First-principles data

| Compound | Symmetry | Case | Theory | Remark | Result |
|---|---|---|---|---|---|
| GeH3K | P21/m, No. 11 | tin at the germanium position (Sn_{Ge}), 1 in 6 | r2SCAN | - | substitution energy 0.36 eV |
| LaNi4B | P-31m | P substituting for B, 1 in 6 | r2SCAN | - | lattice constant a 5.107 Å; lattice constant c 6.980 Å; mean distance from the doped site to its 6 nearest neighbours 2.175 Å; change in volume per atom 2.032 % |
| Bi2O7Ti2 | C2/m, No. 12 | - | SevenNet-0 (machine-learned potential) | - | lowest optical phonon at the zone centre (negative if imaginary) 67.44 cm⁻¹ |
| gamma-MnO2 | C2/m, No. 12 | (001) surface plane, 10.5 Å film | HISS | not the ground state | largest spin moment on one atom 2.802 μB |
| TlSe-type In0.5Ga0.5Te | - | copper at the gallium position (Cu_{Ga}), 1 in 8 | HSE06 | doubtful: it includes the strain energy of another functional's geometry | substitution energy 1.38 eV |
| Mg2Se4TeZn3 | R3m, No. 160 | (11-20) surface plane, 8.2 Å film | HSE06 | - | surface energy 0.31 J/m2 |
| AuNi5Sn2 | Ama2, No. 40 | - | HSE06 | - | density of states within about 0.4 eV of the Fermi level 0.374 states/eV per atom |
| Ge2MoSi2W | P4/mmm, No. 123 | neutral molybdenum vacancy (V_{Mo}), 24-atom cell, from the pure elements | HSE06 | doubtful: it includes the strain energy of another functional's geometry | defect formation energy 3.35 eV |
| NbVB | I4/mmm | neutral N interstitial, 30-atom cell, from the pure elements | r²SCAN+SOC | - | defect formation energy 0.72 eV |
| FrPbF3 | Pm-3m | In substituting for Pb, 1 in 7 | PBEsol | - | computed widest gap near the Fermi level 2.128 eV; computed gap between filled and empty levels 0.037 eV |
| CeH2P2O6 | P-3m1 | sheet, 1 layer | LDA | - | ionization energy 6.92 eV |
| Al3AsInSb3 | Cm, No. 8 | (010) surface plane, 4.3 Å film | optPBE-vdW | - | ionization energy 5.33 eV |
| AsBGaP | R3m, No. 160 | under -1.2% of biaxial strain in the (0001) plane (on the ordered crystal's own axes) | HSE06 | - | computed widest gap near the Fermi level 1.253 eV; computed gap between filled and empty levels 1.253 eV |
| AgCuEuGe2 | F222, No. 22 | - | rev-vdW-DF2+U | - | density of states within about 0.4 eV of the Fermi level 0.353 states/eV per atom; spin polarisation near the Fermi level 7.34 %; largest spin moment on one atom 6.703 μB |
| Ge3Ir4MgSr2 | P-4m2, No. 115 | neutral carbon interstitial defect (C_{i}), 30-atom cell | PBEsol | - | density of states within about 0.4 eV of the Fermi level 0.393 states/eV per atom |
| Ag3Cu4 | Cm | (010) surface, 4.1 Å film | EAM (force field) | - | surface energy 1.25 J/m2 |